Task: estimate the RPBE result for N diffusion along the coincident-site Cu(111)/SiO2(0001) heterointerface (O-terminated α-quartz SiO2) (4:1 coincidence cell, rotation angle 0°, SiO2 strained by 2.8% and 2.8%) (remark: the same calculation in r2SCAN missed its lab check; an idealized interface; some host atoms leave their sites in the lowest form).
Answer: energy of N in the interstitial position above its ground-state configuration there 0.01 eV